Computed values

Sc<sub>7</sub>In<sub>3</sub>N<sub>2</sub> (I4/mmm, #139), temperature: 300 by Boltzmann equation in the hybrid HSE06 → mode-averaged phonon linewidth normalized by frequency at 300 K with the HSE06 hybrid functional 0.7 %
Ca<sub>3</sub>Al<sub>2</sub>O<sub>6</sub> (R3, #146), temperature: 300 by Boltzmann equation in the hybrid HSE06 → mode-averaged phonon linewidth normalized by frequency at 300 K with the HSE06 hybrid functional 11.7 %
Ti2VO4 (C2/m), temperature: 300 by Boltzmann equation in the hybrid HSE06 → mode-averaged phonon linewidth normalized by frequency at 300 K with the HSE06 hybrid functional 1.0 %, off-diagonal fraction κ<sub>OD</sub>/κ<sub>L</sub> at 300 K from phonon Boltzmann transport at the HSE06 level 1.42 %
La4Si3 (I-43d) by Boltzmann equation in the hybrid HSE06 → mode-averaged phonon linewidth normalized by frequency at 300 K with the HSE06 hybrid functional 2.0 %
Ag<sub>2</sub>GeS<sub>3</sub> (Cmc2<sub>1</sub>, #36) by Boltzmann equation in the hybrid HSE06 → mode-averaged phonon linewidth normalized by frequency at 300 K with the HSE06 hybrid functional 8.2 %
MnVO<sub>4</sub> (Cmcm, #63), temperature: 300 by Boltzmann equation in the hybrid HSE06 → mode-averaged phonon linewidth normalized by frequency at 300 K with the HSE06 hybrid functional 1.9 %, off-diagonal fraction κ<sub>OD</sub>/κ<sub>L</sub> at 300 K from phonon Boltzmann transport at the HSE06 level 3.85 %
LaMoO3 (Pnma), temperature: 300 by Boltzmann equation in the hybrid HSE06 → mode-averaged phonon linewidth normalized by frequency at 300 K with the HSE06 hybrid functional 2.3 %, off-diagonal share of the phonon thermal conductivity at 300 K calculated with HSE06 7.15 %
La<sub>3</sub>InTe<sub>2</sub> (C2/m, #12), temperature: 300 by Boltzmann equation in the hybrid HSE06 → mode-averaged phonon linewidth normalized by frequency at 300 K with the HSE06 hybrid functional 0.6 %
La<sub>4</sub>MgMo<sub>2</sub>O<sub>12</sub> (P-1, #2), temperature: 300 by Boltzmann equation in the hybrid HSE06 → mode-averaged phonon linewidth normalized by frequency at 300 K with the HSE06 hybrid functional 4.5 %, off-diagonal fraction κ<sub>OD</sub>/κ<sub>L</sub> at 300 K from phonon Boltzmann transport at the HSE06 level 31.13 %
LaP<sub>3</sub>O<sub>9</sub> (C222<sub>1</sub>, #20) by Boltzmann equation in the hybrid HSE06 → mode-averaged phonon linewidth normalized by frequency at 300 K with the HSE06 hybrid functional 13.8 %
pyrochlore Y<sub>2</sub>Hf<sub>2</sub>O<sub>7</sub> by Boltzmann equation in the hybrid HSE06 → mode-averaged phonon linewidth normalized by frequency at 300 K with the HSE06 hybrid functional 25.2 %